With DFT-r2SCAN, we obtain for CrScC2 [P63/mmc, No. 194] (ISPIN = 1) a density of 4.91 g cm⁻³, an E_coh of 6.05 eV per atom and an electronic density of states at the Fermi level N(EF) of 0.425 per eV per atom.

Calculations on hafnium tin carbide MAX phase [P63/mmc, No. 194] with DFT-r2SCAN yield a volume of 17 Å^3/atom.